A 2D sheet of Pt1 S2 Se2 Zr1 (uniaxial strain of +3% in the sheet plane, transverse to the shortest primitive vector) was studied in GGA-PBE (remark: doubtful), where its hole mass (harmonic mean over directions) equals 0.359 m_e. HfZrO4 (HZO) (Pc) was studied in GGA-PBE, where its hole mass (harmonic mean over directions) equals 1.855 m_e. C2 Hf1 Si1 (R3m) was studied in GGA-PBEsol (remark: doubtful), where its hole mass (harmonic mean over directions) equals 1.211 m_e. Within GGA-PBE, Li2HfWO6 (C2) (+1.6% uniaxial strain along [001], other dimensions held) (remark: doubtful) is found to have a hole mass (harmonic mean over directions) of 2.463 m_e. H2 K1 Li1 S2 (P-4m2) (external pressure of 12 GPa) was studied in BLYP, where its hole mass (harmonic mean over directions) equals 1.150 m_e. Ge2 Hf1 O6 Zr1 (P4/mmm) was studied in GGA-PBEsol, where its hole mass (harmonic mean over directions) equals 1.614 m_e. Within DFT-LDA, F6 Li2 Nb1 V1 (R3) (remark: doubtful) is found to have a hole mass (harmonic mean over directions) of 2.692 m_e. Within GGA-PBEsol, matlockite-type BaFI (-2.25% [110] uniaxial strain) (remark: doubtful: it relaxed to a cell whose proportions differ from the given one's by over 8%) is found to have a hole mass (harmonic mean over directions) of 0.840 m_e, an energy relative to the unstrained cell of 2.247 meV/atom and a uniaxial stress, positive in tension of -1.112 GPa. In experiments on unstrained CdS (wurtzite, P63mc), the hole mass is 0.8 m_e. Within GGA-PBE, zinc blende cadmium sulphide ((111) in-plane biaxial strain of +3%, no out-of-plane cell relaxation) is found to have a hole mass (harmonic mean over directions) of 0.297 m_e, an energy relative to the unstrained cell of 16.86 meV/atom and a mean in-plane stress, positive in tension of 3.288 GPa. A 2D sheet of In2 Se1 Te1 was studied in r²SCAN, where its hole mass (harmonic mean over directions) equals 0.248 m_e and its mean in-plane Young's modulus of the sheet equals 48.72 N/m. CaCl2-type CaBr2 (Pnnm) (-2.4% biaxial strain in the (100) plane) was studied in GGA-PBEsol, where its hole mass (harmonic mean over directions) equals 0.895 m_e, its energy relative to the unstrained cell equals 4.077 meV/atom and its mean in-plane stress, positive in tension equals -0.817 GPa. LaOBiS2 (P4/nmm) (+0.75% uniaxial strain along [110]) was studied in r2SCAN+rVV10, where its hole mass (harmonic mean over directions) equals 0.253 m_e, its energy relative to the unstrained cell equals 0.589 meV/atom and its uniaxial stress, positive in tension equals 1.103 GPa.